First-principles data

At the r²SCAN level, tetragonal Mg4HfZrFe2Rh8 in I4/mmm, No. 139 (remark: doubtful: it includes the strain energy of another functional's geometry) shows an energy of mixing ΔE_mix (reference states: Mg2ZrFeRh4 and Mg2HfFeRh4, both in space group P4/mmm) of 0.276 meV atom⁻¹.